Simulation summary

ordered Mg0.5Zn0.5Te (space group P3m1), (0001) in-plane biaxial strain of -0.8% by HSE03 -> calculated smallest direct gap 2.081 eV
SnSi3 (space group R3m) by SCAN -> calculated band gap 0.32 eV